First-principles data

When a surface Si atom (bonded to Si and 4 Ti, and to Ta of the adsorbate; 0.1 Å below the adsorbate-free surface's top heavy atom; one of 2 alike) beside reacted TaF5 (split into F4Ta (on Si and Ti) and F (on Ti)) on TiSi$_2$(001) (Strukturbericht C54, clean surface) (surface coverage 0.64 nm⁻²) is calculated with r2SCAN+rVV10 (remark: the thin slab distorts; the surface is metastable, as it has a lower form; other products may be lower), the bond length d(Si-Si) is 2.46 Å, the d$_{min}$(Si–Ti) is 2.49 Å, the longest Si-Ti bond distance is 2.78 Å and the surface–adsorbate Si–Ta bond length is 2.57 Å.